Computed values

Crystal & Space group & System & Method & Result \\
\hline
SrCu$_2$O$_3$ & Cmmm & scandium atom occupying a strontium lattice site (Sc$_\text{Sr}$), 1-in-9 replacement & HSE06 & mean density of states in a window of roughly ±0.4 eV centred on E$_F$ 0.255 states/eV per atom \\
Sc$_2$ZnAl$_3$ & Pmm2 & neutral scandium vacancy (V$_\text{Sc}$) (next to 10 Al, 2 Sc and 2 Zn), 36-atom supercell & TM & mean density of states in a window of roughly ±0.4 eV centred on E$_F$ 0.526 states/eV per atom \\
PtPdSi & Pnma & - & LDA & mean density of states in a window of roughly ±0.4 eV centred on E$_F$ 0.192 states/eV per atom \\
CoPtNi$_2$ & P4/mmm & neutral platinum vacancy (V$_\text{Pt}$), 32-atom supercell & PBEsol & mean density of states in a window of roughly ±0.4 eV centred on E$_F$ 1.356 states/eV per atom; DOS spin polarization near E$_F$ -63.89 %; total magnetization of the cell 28.67 μ_B; largest on-site spin moment 1.882 μ_B \\